DFT results

* V_O with added S near the a-Al2O3/a-SiO2 interface, 0.6 Å into the amorphous Al2O3 from interface 1: TASK (remark: one site in one model; a metastable level in HSE06; the glass itself may hold the carrier; includes a wider rearrangement of the stack; its depth differs with its charge; the same calculation in HSE06 missed its lab check) transition level above valence band of amorphous Al2O3 (+2/+1) 0.09 eV